[lattice dynamics at Γ (perturbation theory in HSE06, with r2SCAN's k-mesh correction)] orthorhombic F4 In1 Li1 (No. 60): frequency of the lowest Γ-point optical mode = 59 cm-1, highest Γ-point phonon frequency without LO–TO splitting = 564 cm-1
[DFT-r2SCAN] β-gadolinium molybdate (No. 113): frequency of the lowest Γ-point optical mode = 36 cm-1
[r2SCAN+U] Ni2GeO4 (Fd-3m): frequency of the lowest Γ-point optical mode = 168 cm-1
[r2SCAN+rVV10] anduoite (ruthenium diarsenide): frequency of the lowest Γ-point optical mode = 136 cm-1, ω_max(Γ) with LO–TO splitting = 316 cm-1
[DFT-r2SCAN] Gd2Si2O7 (P-1): frequency of the lowest Γ-point optical mode = 43 cm-1
[r2SCAN+rVV10] monoclinic Al1 Cl6 Mn1 (No. 5): frequency of the lowest Γ-point optical mode = -54 cm-1, highest Γ-point phonon frequency without LO–TO splitting = 405 cm-1
[r2SCAN+U] rhombohedral Mn3 O6 W1 (No. 148): frequency of the lowest Γ-point optical mode = 75 cm-1
[r2SCAN+rVV10] orthorhombic ordered MgTe0.75S0.25 (No. 25): frequency of the lowest Γ-point optical mode = 48 cm-1, ω_max(Γ) with LO–TO splitting = 356 cm-1
[r2SCAN+U] CaLaCrMoO6 (Pc): frequency of the lowest Γ-point optical mode = 100 cm-1
[DFT-r2SCAN] tetragonal Ca1 Mo2 O4 (No. 119): frequency of the lowest Γ-point optical mode = 121 cm-1
[r2SCAN+rVV10] orthorhombic Ba5 P4 (No. 62): frequency of the lowest Γ-point optical mode = 10 cm-1, ω_max(Γ) with LO–TO splitting = 368 cm-1
[DFT-r2SCAN] Ca3Mo2O7 (Cmc21): frequency of the lowest Γ-point optical mode = 94 cm-1